Simulation summary

Crystal, Space group, System, Theory, Remark, Result
"the aqueous conversion of [CoCl4(OH)]²⁻ (trigonal bipyramidal, quintet) to [CoCl4(OH)(H2O)]²⁻ (octahedral, quintet)", -, balanced by liquid water, PBE0-D3(BJ)/SMD//B3LYP-D4 with no outer waters, not checked against measurements, Gibbs energy change under standard-state conditions at 25 °C 26.4 kJ mol⁻¹
β-Si3N4, P63/m, "P on Si's site next to a vacancy of N, in its lowest form at each charge", HSE, the supercell may bias an open shell's anisotropy; its two charges lie on unlike sites or axes; not checked against measurements, "thermodynamic transition level ε(0/-3) relative to the valence band maximum at a hydrostatic volumetric strain of -1.5% 4.330 eV; thermodynamic transition level ε(0/-3) relative to the valence band maximum at a hydrostatic volumetric strain of +1.5% 4.126 eV; Fermi level above E_V at which the stable charge state changes between 0 and -3, with -2% biaxial strain in the (001) plane 4.412 eV; Fermi level above E_V at which the stable charge state changes between 0 and -3, with +2% biaxial strain in the (001) plane 4.038 eV; CTL (0/-3) from the valence band edge at -1% strain, [100] uniaxial loading, most favourable orientation 4.244 eV; CTL (0/-3) from the valence band edge at +1% strain, [100] uniaxial loading, most favourable orientation 4.199 eV"
neutral Rb atom interacting with a neutral Os atom in vacuum, -, "lowest electronic state found, head-on collision, by centre-of-mass energy", scalar-relativistic MP2, "not checked against measurements; lacks spin-orbit coupling, which matters here; less sure, as one determinant describes the pair poorly", minimum interatomic separation R_min in a collision at 1 eV 2.140 Å; minimum interatomic separation R_min in a collision at 3 eV 1.931 Å
gaseous COBr⁺, -, cation of: bromooxocarbon, ωB97M-V//ωB97X-D3(BJ), -, spin multiplicity of the ground state 1
clean surface of InGaZnO4 in the amorphous phase, -, "surface Zn atom (bonded to 3 O, and to Cl of the adsorbate; 1.7 Å below the adsorbate-free surface's top heavy atom) beside intact adsorbed MoO2Cl2, coverage 0.86 per nm²", r2SCAN+rVV10, "one small patch, and a learned potential made the glass; partly dissociated, with a bond stretched by over 18%; at best metastable, as a reacted form is lower", shortest Zn–O bond length 1.93 Å; longest Zn-O bond distance 1.97 Å; bond length between surface Zn and adsorbate Cl 2.34 Å
amorphous InZnO_x (In/Zn = 1/1), -, "In atom (bonded to 6 O; 3.23 Å from the defect) at interstitial H (charge -1; as H on metal; nearest metals In at 1.8 Å, Zn at 2.3 Å, Zn at 2.7 Å, Zn at 2.9 Å and Zn at 3.0 Å)", HSE06 on r2SCAN geometries, "such values missed their lab check, which had only other elements; a learned potential made the glass; usually not the lowest form at this charge; includes a lasting rearrangement of the glass", ¹¹⁵In quadrupole coupling C_Q (eQV_zz/h) 246 MHz
Ba3CrN3, "P63/m, no. 176", r2SCAN structure, r2SCAN + spin-orbit coupling, the structure isn't fully relaxed, ballistic conductance per unit area across the (0001) plane 0.120 ×10¹⁵ S/m²; ballistic conductance per unit area across the (10-10) plane 0.0155 ×10¹⁵ S/m²; ballistic conductance per unit area across the (11-20) plane 0.0153 ×10¹⁵ S/m²; ballistic conductance per unit area across the (10-11) plane 0.0963 ×10¹⁵ S/m²
gas-phase dissociation HfCl3(NC4H8)⁺ → HfCl3 + NC4H8⁺ (rearranged), -, ligand: pyrrolidino, ωB97M-V//ωB97X-D3(BJ), not checked against measurements, D(0 K) 1.15 eV
Cu_Ga defect near the interface between amorphous Al2O3 and the amorphous InGaZnO4 beneath it, -, 1.9 Å into the amorphous InGaZnO4 from interface 1, HISS, one site in one model; a metastable level in HSE06; includes a wider rearrangement of the stack; its depth differs with its charge; the same calculation in HSE06 missed its lab check, (+2/+1) charge transition level above the VBM of amorphous InGaZnO4 1.58 eV; (+1/0) charge transition level above the VBM of amorphous InGaZnO4 2.01 eV
bare Mo(110) surface, -, "reaction C6H6N* + H2O → aniline + OH* at a full inhibitor layer of aniline (bound by aniline → C6H6N* + ½ H2; 2.6 per nm²), 1.54 nm² cell, gas at 10 Pa", transition-state theory on optB88-vdW//r2SCAN+rVV10, r2SCAN+rVV10 missed its lab check on layers' densities and losses, "Arrhenius activation energy E_a with the adsorbed state as initial state, T = 250 °C 1.30 eV; log10 of the first-order rate constant for reaction of the adsorbed species, in s⁻¹, at 250 °C -2.7; log10 of the back-reaction rate constant in s⁻¹ at 250 °C 9.1; k_B T² d ln k_des/dT for the gaseous product at 250 °C 1.00 eV; decadic logarithm of the rate constant for release of the gaseous product from the surface in s⁻¹ at 250 °C 11.0; log10 γ (γ = reaction probability per collision) at 250 °C -15.0"
oxygen vacancy near the interface of (0001)-oriented Al0.25Ga0.75N with Al2O3, -, "4.8 Å into the amorphous Al2O3 from interface 1, the Ga face, (0001), of Al0.25Ga0.75N against Al2O3, at a site bonded to 3 Al", HSE, one site in one model; this method missed its lab check, "isotropic Al-27 hyperfine coupling constant of the atom with the largest spin density, charge state +1 453.2 MHz"
F-43m phase of InAs with Be-for-In substitution at 6.25% of the In positions (doping level 1.1×10²¹ cm⁻³), -, "periodic array of neutral dopants, at the undoped r2SCAN+rVV10 lattice, no spin-orbit coupling", r²SCAN, not checked against measurements, "Fermi level depth below the valence band maximum (undoped host, rigid-band approximation, same hole concentration) 0.282 eV; Fermi-level density of states N(E_F) for the same number of holes in rigid host bands 6.3e+21 per eV per cm³"
ZrSiO4, I41/amd, Y on Zr's site, HSE, a lower state may be missing; a further charge may be stable; not checked against measurements, highest stable charge q 1 e; lowest stable charge state -1 e
gas-phase reaction Rh(MeCp)(chd) → Rh(chd) + MeCp, -, "chd: 1,3-cyclohexadiene", a collision-limit estimate on CCSD(T)//PBE0-D3(BJ), not checked against measurements; a structure keeps a stray imaginary mode, upper bound on log10(k∞/s⁻¹) at 200 °C -30.7; upper bound on log10(k∞/s⁻¹) at 300 °C -21.6; upper bound on log10(k∞/s⁻¹) at 400 °C -15.3
zinc blende AlN with Dy on 16.7% of the cation sites, -, "stress-free, one quasi-random Al40Dy8N48 cell", r²SCAN, not checked against measurements, energy above the wurtzite phase 76.7 meV per formula unit
a-SiO2 with a surface OH coverage of 4.1 per nm², -, "reaction O-H* + Hf(NMe2)4 → O-Hf(NMe2)3* + HNMe2 (Hf(NMe2)4 = tetrakis(dimethylamido)hafnium) at a full inhibitor layer of (3-aminopropyl)triethoxysilane (bound by APTES + H* → SiC7H18NO2* + C2H6O; 1.4 per nm²), less one molecule per cell,, 1.45 nm² cell, gas at 10 Pa", transition-state theory on ωB97M-V//r2SCAN+rVV10, "not checked against measurements; from a constrained structure, not a true saddle; one patch of a glass that a learned potential made; the slab has a lower form; with estimated vibrations", log10 of the back-reaction rate constant in s⁻¹ at 250 °C 1.6; log10 γ (γ = reaction probability per collision) at 250 °C 0.0